DFT-PBEsol gives the band of the antisymmetric Si-H stretch of SiH3 bonded to Si (4 modes per cell) at the reacting site after the step Si2H6(g) → SiH3* + SiH3* (at the two atoms of one dimer (bare Si and bare Si)) on otherwise H-covered Si0.75Ge0.25(001)-2×1 (2.4 nm² cell) (remark: not checked against measurements; the product may have lower forms; rough, from few k-points) an IR intensity per cell summed over both in-plane directions of 340 km/mol. r²SCAN+rVV10 predicts that the band of the rock of CH3 bonded to Sn (the lower in wavenumber of 2 such; 2 modes per cell) at the reacting site after the step O-SnMe3* + H2O → O-SnMe2(OH)* + CH4 (earlier: SnMe4 binds at O-H and loses Me as CH4) on amorphous InGaZnO<sub>4</sub> with 6.9 OH/nm² (slab model with a cell area of 1.2 nm²) (remark: not checked against measurements; one small patch, and a learned potential made the glass; the product may have lower forms) has an infrared band strength per cell for out-of-plane polarisation of 0.4 km/mol. r²SCAN+rVV10 gives layered hexagonal (held flat) GaN with Sr on 25% of the cation sites and Ti on 25% of the cation sites (stress-free, one quasi-random Ga24Sr12Ti12N48 cell) (remark: not checked against measurements) a ΔE relative to wurtzite of 273.1 meV per formula unit. r²SCAN ΔSCF on r²SCAN+rVV10 geometries predicts that a C atom (bonded to H, C and N; one of 2 alike) of intact adsorbed 1,3-dimethylimidazol-2-ylidene on hydroxyl-covered anatase TiO<sub>2</sub>(001) with a terminal OH density of 4.7 × 10¹⁴ cm⁻² (adsorbed at an areal density of 0.78/nm²) (remark: the real surface's full reconstruction is left out; at best metastable, as a reacted form is lower) has an E<sub>B</sub>(C 1s) (adsorbate-free surface E<sub>vac</sub> = 0, calibrated to one experimental line) of 291.40 eV. B2GP-PLYP-D3(BJ)//ωB97X-D3(BJ) gives the gas-phase dissociative electron attachment e⁻ + ScH(NEtMe)2 → ScH(NEtMe)⁻ (rearranged) + NEtMe (remark: not checked against measurements) a thermodynamic threshold energy at 0 K of 3.31 eV. hybrid DFT (HSE06) predicts that Ga-site Fe next to Ga-site Li in wurtzite gallium nitride (charge 0, spin 5/2, about C1 symmetry, nucleus: Ga with 4 N at 1.93 to 1.95 Å, 4.51 Å from the atom with the most spin) (remark: the ground state is unsure; may be spin-contaminated; the isotropic part lacks core polarization) has a smallest-magnitude principal value of the ⁶⁹Ga hyperfine tensor of -20.4 MHz, a ⁶⁹Ga principal hyperfine coupling constant (second largest in magnitude) of -21.1 MHz and a largest-magnitude principal value of the ⁶⁹Ga hyperfine tensor of -21.3 MHz. RPBE//rev-vdW-DF2 predicts that an adlayer of acac on Al/Cu-terminated η2-CuAl(001) (axes b < c < a) (1.48 nm² cell, acac: acetylacetonate) (remark: not checked against measurements; may be far too high, as forms that rebuild the surface were set aside) has a ΔE<sub>f</sub> per adsorbate at θ = 4.7 nm⁻² (ref. CH<sub>4</sub>(g), H<sub>2</sub>O(g), H<sub>2</sub>(g)) of 6.61 eV. r²SCAN with a full core hole gives an O atom (neighbours Ga at 1.84 Å (which has 4 O), Ga at 1.85 Å (4 O), Ga at 2.11 Å (6 O); 3.77 Å from the defect) at an O vacancy (charge +2; the missing O was bonded to 3 Ga; nearest metals Ga at 1.6 Å, Ga at 2.5 Å, Ga at 2.7 Å, Ga at 3.2 Å and Ga at 3.3 Å) in amorphous Ga2O3 (1 eV broadening, energy scale calibrated to ZnO's measured peak) (remark: not checked against measurements; a learned potential made the glass) an O K-edge absorption cross section at the 1st of 4 peaks of 0.88 Mb, a peak absorption cross section at the oxygen K edge (2nd peak out of 4) of 1.16 Mb, an O K-edge XANES intensity at the top of peak 3 of 4 (as a cross section) of 0.80 Mb and an O K-edge NEXAFS peak height (absolute cross section, 4th of 4 peaks) of 0.42 Mb. PBE0-D3(BJ) on r²SCAN+rVV10 geometries predicts that the reaction B-N + CH3OH → B-OCH3 + H-N of one molecule with one B-N bond in amorphous SiBCN with 8 at.% H (Si<sub>28</sub>B<sub>24</sub>N<sub>54</sub>C<sub>8</sub>H<sub>10</sub> model) (for one 1.45 Å bond chosen for a low-energy transition state, attacked B bonded to 3 N, leaving N bonded to 1 H and 2 B at 104° and 118° to that bond) (remark: barely checked against measurements; the glass is a bond-switching model; this glass's gap and easiest reactions may be those of defects; probably about 0.2 eV too low, to judge by coupled cluster on molecules; next to no barrier is left with zero-point energy; the attacked bond doesn't fully break) has an activation energy relative to the molecule's lowest-energy state next to the bond of 0.01 eV. HSE06-D3(BJ) on r²SCAN+rVV10 geometries predicts that single CO<sub>2</sub> molecule + free-standing monolayer h-BN with an 16-atom, four-ring pyrene-shaped pore and 10 rim atoms each terminated by one H (the two faces of the relaxed defect are inequivalent, one labelled upper) (remark: r2SCAN+rVV10 missed its lab check on the few such cases measured; partly strain, at r2SCAN+rVV10's lattice constant) has an energy barrier for transmission through the membrane from the physisorbed state on the upper side of 0.083 eV. DFT (r2SCAN) gives Zr-site La next to the F interstitial in monoclinic zirconia (most stable configuration of each charge state) (remark: not checked against measurements) a defect relaxation volume in charge state -2 at E<sub>F</sub> = E<sub>VBM</sub> of 18.5 Å3, a relaxation volume at charge -2, Fermi level at the bottom of the conduction band of 18.2 Å3, a dΔE_f/dε for (001) in-plane biaxial strain (positive in tension), q = -2, ε<sub>F</sub> = 0 at the VBM of -225 meV/% and a formation energy strain slope, uniaxial tension ∥ [100], q = -2, E<sub>F</sub> − E<sub>VBM</sub> = 0 of -123 meV/%. DFT-PBEsol predicts that Bi_2 cluster on the clean InP(110) surface (prior to any reaction with the substrate) (remark: the same calculation in r2SCAN+rVV10 missed its lab check) has an E<sub>upright</sub>/heaped − E<sub>flat</sub> of 1.16 eV. HSE06 on r²SCAN geometries gives a Ga atom (bonded to 4 O at 1.80 to 1.92 Å) in amorphous Ga-Zn mixed oxide with a molar Ga-to-Zn ratio of 2:1 (undefected host, quenched structure no. 8) (remark: such values missed their lab check; a learned potential made the glass) a ⁷¹Ga quadrupolar coupling constant C_Q of 30.4 MHz. RPBE//rev-vdW-DF2 gives the reaction SiH3CH3* → SiH2CH3* + H* on Si-terminated CoSi2(111) precovered with 3.6 CO per nm² (1.12 nm² cell) a reverse reaction barrier with respect to separately adsorbed products of 0.90 eV and a transition-state energy relative to that on the clean surface, both referenced to the gas phase of 0.21 eV. RPBE at r²SCAN's lattice gives Sn on C's site next to interstitial H in C in Fd-3m (charge +1, nearly C3v symmetry) a H–C bond length at the defect of 1.047 Å. HISS predicts that O-site N in ferroelectric orthorhombic hafnium oxide (at the O site with 3 Hf neighbors (average distance 2.10 Å), spin moment 1 μB in the +2 charge state and 0 μB in the +1 charge state, with the +1 charge state in a metastable structure) (remark: such barriers missed their lab check, and real ones can be far lower) has a classical barrier for electron capture at charge state +2 (configuration-coordinate diagram) of 1.98 eV, a ΔE<sub>b</sub> for e⁻ capture (Marcus), initial charge state +2 of 1.60 eV, a classical hole trapping barrier from configuration-coordinate potential energy curves, defect charge +1 before capture of 0.37 eV and an activation barrier for capture of a hole at charge +1, Marcus model of 0.37 eV. DFT (r2SCAN) predicts that vacancy-assisted Ga migration in tungsten in Pm-3n (W-site substitutional–vacancy pair, vacancy also on the W site) has a Bader charge on Ga in the most stable configuration of -0.35 e, a magnetic moment of the gallium atom in the minimum-energy configuration of 0 Bohr magnetons, a defect-induced volume change upon relaxation, lowest-energy state of -8.7 Å3 and a shortest Ga-W distance in the lowest-energy state of 2.75 Å. PBEsol + Landauer transport gives H at the Σ5 (001) twist grain boundary in fcc Ir (interstitial, 2.71 solute atoms per nm²) (remark: the same calculation in r2SCAN missed its lab check on pure metals' clean boundaries; may not be converged) an excess specific resistance relative to the clean boundary of 0.023 fΩ m², a resistance-area product of 0.624 fΩ m², a 1 − T̄ (T̄ = mean electron transmission probability) of 56.0 % and a Landauer conductance per unit area of 0.8974 ×10¹⁵ S/m². DFT (r2SCAN) gives an O atom (bonded to 2 Ga and 1 Zn; 3.52 Å from the defect) at an O vacancy with one H 4.8 Å away (charge -1; as H on metal; the missing O was bonded to 1 In and 2 Zn; the metals nearest to the vacant site are In at 1.4 Å, Zn at 2.0 Å, Zn at 2.5 Å, Zn at 3.1 Å and Zn at 3.3 Å) in amorphous In-Ga-Zn-O (In:Ga:Zn = 1:1:2) (remark: not checked against measurements; a learned potential made the glass; metals trap two of the electrons, and in HSE06 such forms are almost never as stable as charge +1; without the cell's charged background, about 0.2 eV higher per unit of positive charge; with the core hole its sign may differ) an O 1s binding energy shift in the initial-state approximation, relative to the O mean in the pristine film of 0.56 eV and an O 1s binding energy shift in the initial-state approximation, relative to the same atom without the defect of 0.00 eV. HISS gives Al-site La next to an O vacancy defect in alpha-alumina (total spin moment of 0 μB in the +2 charge state and 1 μB in the +1 charge state, with a metastable structure in the +2 charge state) (remark: such values missed their lab check) a vertical PL energy, conduction band electron captured by the defect at q = +2 of 3.40 eV, a vertical electron photoionization energy of the defect in charge state +1 of 6.44 eV, a vertical emission energy for radiative hole capture at charge state +1 of 3.00 eV and a vertical photoionization energy for hole emission from charge state +2 of 6.05 eV. r²SCAN ΔSCF on r²SCAN+rVV10 geometries predicts that an N atom (in NH2; bonded to 2 H, and to 2 Cu of the surface) of the adsorbed product of the step NH3 → NH2* + H* (NH3 dissociates at a bond to H) on clean Cu(111) (adsorbed at an areal density of 1.14/nm²) (remark: the product may have lower forms) has a N 1s binding energy (referenced to the Fermi level, calibrated to one measured line) of 397.51 eV. r²SCAN+rVV10 gives the reaction Co(HCOO)* + Cl* + HCOOH(g) → Co(HCOO)2* + HCl(g) at the added Co atom (originally bonded to 4 Cl) on CoCl2(10-14) with one added CoCl2 unit (1.49 nm² cell) (remark: not checked against measurements) a reaction energy of the ligand's uptake of -0.19 eV. HSE06 ΔSCF on r²SCAN+rVV10 geometries gives a C atom (bonded to 3 H and N; one of 6 alike) of intact adsorbed ZrCp(NMe2)3 on pristine p(2×2)-reconstructed Ge(100) with buckled dimers (adsorbed at an areal density of 0.78/nm²) (remark: not checked against measurements) a C 1s binding energy shift with respect to C bound to 3 H and one N in gas-phase CpZr(NMe2)3 of 0.02 eV. transition-state theory with Eckart tunneling on ωB97M-V//ωB97X-D3(BJ) gives the gas-phase oxygen transfer Rh(EtCp) + N2O → RhO(EtCp) + N2 (remark: this method missed its lab check on rates; needs a change of spin, so may be far slower; overstated, as the saddle lies below the reactants; a far lower saddle may exist) a base-10 logarithm of the probability of reaction per collision on the triplet surface at 100 °C in the high-pressure limit of -0.1, a base-10 logarithm of the probability of reaction per collision on the triplet surface at 200 °C in the high-pressure limit of -0.6, a base-10 logarithm of the probability of reaction per collision on the triplet surface at 300 °C in the high-pressure limit of -1.2 and a base-10 logarithm of the probability of reaction per collision on the triplet surface at 400 °C in the high-pressure limit of -1.7. DFT (r2SCAN) gives a Ga atom (bonded to 4 O at 1.83 to 1.87 Å) in amorphous In-Ga mixed oxide with a molar In-to-Ga ratio of 1:1 (undefected host, quenched structure no. 8) (remark: such values missed their lab check; a learned potential made the glass) a ⁷¹Ga quadrupolar coupling constant C_Q of -17.5 MHz and a quadrupole asymmetry parameter η of 0.73. PBEsol on HSE06 geometries gives Al-site Mg next to Al-site Mg in wurtzite aluminum nitride in P6<sub>3</sub>mc (charge +1, spin 3/2, about C1 symmetry, nucleus: Mg with 4 N at 1.97 to 2.13 Å, part of the defect, 2.05 Å from the atom with the most spin) (remark: not a gapped ground state in this method) a ²⁵Mg nuclear quadrupole coupling constant of -9.98 MHz and a N↑ − N↓ in the atom's Voronoi cell of 0.035 electrons. r²SCAN-D4/SMD//B3LYP-D4 predicts that the aqueous cleavage of the Ge-O bond of Ge(GeH3)2(OH)-OGeH3 (a cluster model of germanium's native oxide) by H2O2 (keeping its O-O bond) (associative pathway, 3 additional explicit waters, etchant concentration 1 mol/L) (remark: this method missed its lab check; in ωB97M-V/SMD it lies below a neighboring minimum, so is no barrier from that side) has a relative Gibbs free energy of TS1 (Ge-O bond forming and 2 H transfers, 25 °C, separated reactants set to zero) of 65.2 kJ mol⁻¹ and a relative free energy of the second transition structure (H transfer) at 25 °C, with the sum of the isolated reactants set to zero of 66.0 kJ mol⁻¹. DFT (r2SCAN) gives an O atom (bonded to 3 In and 1 Ga at 1.89 to 2.48 Å) in amorphous In-Ga mixed oxide with a molar In-to-Ga ratio of 2:1 (undefected host, quenched structure no. 6) (remark: such values missed their lab check; a learned potential made the glass) a C_Q (e²qQ/h) of ¹⁷O of -3.35 MHz and a quadrupole asymmetry parameter η of 0.53. ωB97M-V//ωB97X-D3(BJ) predicts that the gas-phase dissociative electron attachment e⁻ + Pd(NH2)(acac) → Pd(acac) + NH2⁻ (acac: acetylacetonato) (remark: not checked against measurements) has a thermodynamic threshold energy at 0 K of 1.39 eV. hybrid DFT (HSE06) gives Si-site C next to Si-site Hf in β-silicon nitride in P6<sub>3</sub>/m (q = -3, S = 1/2, approximately C1 symmetry) a total carbon spin population of 0.52 electrons, a total hafnium spin population of 0.06 electrons, a total nitrogen spin population of 0.30 electrons and a total silicon spin population of 0.12 electrons. HSE06 on r²SCAN geometries predicts that a Zn atom (bonded to 5 O; to 4 O without the defect; 2.41 Å from the defect) at interstitial H (charge -1; as a hydroxyl; nearest metals Zn at 2.4 Å, Zn at 2.5 Å, Zn at 2.6 Å, Zn at 2.6 Å and Zn at 2.8 Å) in amorphous Ga-Zn oxide (Ga:Zn = 1:5) (remark: such values missed their lab check; a learned potential made the glass; it may ionize in a larger cell; metals trap two of the electrons, and in HSE06 such forms are almost never as stable as charge +1; includes a lasting rearrangement of the glass) has an electric quadrupole interaction constant C_Q(⁶⁷Zn) of -16.1 MHz. LAK predicts that Al on Hf's site in a stack of monoclinic HfO2(010) between TiN(001) electrodes with 7.5 more O per nm² (8.5 Å from the electrode's outer plane at interface 1, in the monoclinic HfO2, at a site bonded to 7 O, 9.4×10¹³ per cm²) (remark: one site in one model; not checked against measurements) has an E^f with the electron chemical potential at the electrode Fermi level, referred to elemental fcc Al and hcp Hf of 2.74 eV.